First-principles data

1. SnZn$_{4}$SiO$_{8}$ (I$\bar{4}$), V$_{O}^{0}$ (next to 1 Si), relative to the pure elements, supercell of 28 atoms: GGA-PBEsol formation energy E$_{f}$ 4.99 eV
2. AlGa$_{2}$InO$_{6}$ (R3), V$_{Ga}^{0}$ (site 1 of 2), 40-atom supercell: GGA-PBE mean outward relaxation of the nearest neighbours around the defect 0.182 Å, maximum atomic displacement in the host lattice 0.262 Å
3. ordered Cd$_{0.5}$Zn$_{0.5}$Br$_{2}$ (C2/m): PET-OMAD-S+D3(BJ) (machine-learned potential) V/N 25.1 Å³/atom
4. Nb2Cr2CN (P21/m), neutral H interstitial, 24-atom cell: GGA-PBEsol average DOS within approximately ±0.4 eV of the Fermi level 0.446 states/eV per atom